Computed values

Mo(110)/a-Al2O3/Mo(110) MIM structure with 6.2 added oxygen atoms per nm², Al atom (bonded to 4 O at 1.77 to 1.82 Å; 2.1 Å from the defect's centre; 2.5 Å into the amorphous Al2O3 from the electrode's outer plane) at an O vacancy (3.9 Å into the amorphous Al2O3 from the electrode's outer plane) in a stack | PBEsol ΔSCF on r2SCAN geometries (remark: atoms' shifts narrowly missed their lab check; one small model of the interface; the stack has a lower, rebuilt form; includes a wider rearrangement of the stack; the frozen core made Al's shifts 12% off in test molecules) | Al 2p CLS vs. the same atom with the defect absent: 0.31 eV | Al 2p core-level shift in the initial-state approximation, with respect to the same atom in the absence of the defect: 0.62 eV | contribution of final-state screening to the aluminum 2p XPS shift compared with the same atom without the defect: -0.31 eV
the aqueous cleavage of the Ge-O bond of Ge(OH)2F-OSiH3 (a cluster model of SiGe's oxide) by HF, 3 further explicit waters, etchant at 1 mol/L, associative path | ωB97M-V/SMD//B3LYP-D4 (remark: this method missed its lab check; in ωB97M-V/SMD it lies below a neighboring minimum, so is no barrier from that side) | Gibbs free energy of TS3 (2 H transfers) relative to the separated reactants at 25 °C: 23.5 kJ mol⁻¹ | free energy of the H-transfer transition state TS4 relative to the isolated reactants at 25 °C: 21.3 kJ mol⁻¹
gaseous 1,3-C4H6, name: 1,3-butadiene | ωB97M-V//ωB97X-D3(BJ) | C 2p weight in the hole orbital created by vertical ionization: 98 % | rms radius of the orbital vacated by ionization without geometry relaxation: 1.9 Å
freestanding Hf0.5Zr0.5O2 membrane with (100) faces and 6 cation layers, derived from the centrosymmetric Pbcn polymorph, uncapped, strained +1.5% along both in-plane axes, Hf and Zr each occupying every other cation plane, face indexed on a 4.9 × 5.7 × 5.2 Å lattice | HSE06 on r2SCAN+rVV10 geometries (remark: this method missed its lab check; the k-mesh can miss a band edge) | E_vac − E_VBM(bulk) averaged over both surfaces: 8.72 eV
amorphous In-Ga-Zn-O (In:Ga:Zn = 2:2:1), O atom (bonded to 1 In and 3 Ga at 1.86 to 2.61 Å), quenched sample no. 6, free of defects | DFT-r2SCAN (remark: such values missed their lab check; a learned potential made the glass) | electric quadrupole coupling constant C_Q of the O-17 nucleus: 4.56 MHz | quadrupolar asymmetry parameter ηQ: 0.52
amorphous In-Ga-Zn-O (In:Ga:Zn = 1:1:2), In atom (bonded to 5 O; 3.34 Å from the defect) at an O vacancy holding one H (charge -1; as H on metal; the missing O was bonded to 1 Ga and 2 Zn; nearest metals Zn at 1.6 Å, Zn at 1.9 Å, Ga at 2.0 Å, Zn at 2.9 Å and Ga at 3.3 Å) | DFT-r2SCAN (remark: not checked against measurements; a learned potential made the glass; it may ionize in a larger cell; metals trap two of the electrons, and in HSE06 such forms are almost never as stable as charge +1; without the cell's charged background, about 0.2 eV higher per unit of positive charge; with the core hole its sign may differ) | initial-state chemical shift of the In 1s binding energy from its mean in the defect-free film: -0.14 eV | initial-state In 1s core-level shift (CLS) from the same atom's binding energy in the pristine structure: -0.10 eV
the reaction AlHCl* → AlCl* + H* on Al-terminated θ-CuAl2(001) | rev-vdW-DF2 | transition-state Al–H bond length for the bond being broken: 3.89 Å | ν_imag of the transition state (magnitude, slab frozen): 18 1/cm | q_ads(TS), net Bader charge: -0.77 e | ZPE correction to the forward barrier: -0.04 eV
substitutional In at a lattice site 0.7 Å below the stepped Mo(321) surface | RPBE on rescaled rev-vdW-DF2 geometries (remark: the same calculation in rev-vdW-DF2 missed its lab check on pure metals; run without spin, though it may be magnetic) | E_form(In_Mo) with respect to InH3(g) − 3/2 H2(g) and solid Mo: -2.60 eV | E_seg (vs. equivalent site 4.0 Å deep, negative when this site is preferred): -2.02 eV
h-BN on monolayer WSe2, Se atom (bonded to 3 W at 2.52 Å; 1.6 Å into the monolayer WSe2 from the interface) in a stack | PBEsol ΔSCF on HSE06+D3(BJ) geometries (remark: atoms' shifts narrowly missed their lab check; one small model of the interface) | core-level Se 3d binding-energy shift (relative to the mean line inside the monolayer WSe2): 0.00 eV | initial-state part of the Se 3d shift (relative to the mean line inside the monolayer WSe2): 0.00 eV | final-state (screening) part of the Se 3d shift (relative to the mean line inside the monolayer WSe2): 0.00 eV
Si0.5Ge0.5(100), with OH on each dimer's Si and H on its Ge, on alternate sides of the row, after replacing 0.8 OH per nm² by F, removal of one surface atom as SiF(g), periodic surface cell, 1.23 nm² in area | RPBE//r2SCAN+rVV10 (remark: not checked against measurements; an upper bound; one random arrangement of the alloy) | lowest-energy removal cost among the sites examined, any ligands taken off the surface: 4.98 eV
gas-phase dissociation Ti(SiMe3)Cl3⁻ → TiCl3 + SiMe3⁻ | ωB97M-V//ωB97X-D3(BJ) (remark: not checked against measurements) | dissociation energy at 0 K: 3.38 eV
SiH2(NHtBu)2 adsorbed on a free sheet of graphene, molecular adsorption, coverage 0.77 nm⁻² | r2SCAN+rVV10 | closest nonbonded contact between adsorbate H and surface C: 2.64 Å | largest Si-N bond length change, adsorbed minus free molecule: 0.011 Å | largest Si-H bond length change, adsorbed minus free molecule: 0.010 Å